formula, case, functional, remark, result
the reaction Ru(acac)2(CO)2* → Ru(acac)2(CO)* + CO* on Ru(0001), acac: acetylacetonate, r2SCAN+rVV10//rev-vdW-DF2, this method puts whole depositions too far uphill, reaction energy (each species adsorbed separately) -1.51 eV
α-cristobalite SiO2(101) surface with 4.9 Si-H groups per nm², "reaction Si-H* + HfCl4 → Si-Cl* + HfHCl3, 1.63 nm² supercell", HSE06-D3(BJ)//r2SCAN+rVV10, not checked against measurements, reaction energy (from the separated reactants to the adsorbed products) 0.40 eV; reaction energy (from the separated reactants to the separated products) 1.00 eV; desorption energy of the gaseous product 0.60 eV
the reaction cyclo[C(CHCH)CHCHCHCH]* + O* → cyclo[C(CHC)CHCHCHCH]* + OH* on Ir(111), -, r2SCAN+rVV10//rev-vdW-DF2, not checked against measurements, reaction energy (each species adsorbed separately) 0.32 eV
surface reaction AlF2_ads → AlF_ads + F_ads on single-crystal Mo(110), -, rev-vdW-DF2, this method puts whole depositions too far uphill, reaction energy (each species adsorbed separately) 0.16 eV
bare W(110), "reaction HfI4 → HfI3* + I* at a full inhibitor layer of pyridine (bound by pyridine → C5H4N* + ½ H2; 4.7 per nm²), less one molecule per cell,, 1.48 nm² cell", rev-vdW-DF2//r2SCAN+rVV10, "not checked against measurements; the inhibitors move aside, over an unknown barrier", reaction energy (from the separated reactants to the adsorbed products) -2.41 eV
Mo(NH)F6* → MoF6* + NH* on the Mo/N-terminated β-Mo2N(001) surface, -, optB88-vdW//rev-vdW-DF2, this method puts whole depositions too far uphill, reaction energy (each species adsorbed separately) -1.04 eV
Si(100)(2×1) with two H atoms per dimer (one on each Si), "etch step (*Si)SiH3 → *SiH + SiH2(g) (SiH2 leaving; once the site has reacted with 2 H2), 1.18 nm² surface cell", HSE06-D3(BJ)//r2SCAN+rVV10, r2SCAN+rVV10 missed its lab check on desorption; may include the relief of strain in an etched pit, reaction energy (to the separated products) 2.87 eV
elementary step RhCl(CO)2* + O* → RhCl(CO)* + CO2* on Rh(211), -, rev-vdW-DF2, this method puts whole depositions too far uphill, reaction energy (each species adsorbed separately) 0.11 eV
a-Si3N4 slab terminated by NH2 (4.3 nm⁻²) and NH (4.3 nm⁻²), "reaction N-H* + MoCl5 → N-MoCl4* + HCl at a full inhibitor layer of butanoic acid (bound by nPrCOOH + NH2* → C4H7O2* + NH3; 4.3 per nm²), less one molecule per cell,, 1.16 nm² supercell", HSE06-D3(BJ)//r2SCAN+rVV10, not checked against measurements; its edge-sharing tetrahedra may be unusually reactive; one patch of a glass that a learned potential made; the separated products may be too high; the slab has a lower form, reaction energy (from the separated reactants to the separated products) 0.62 eV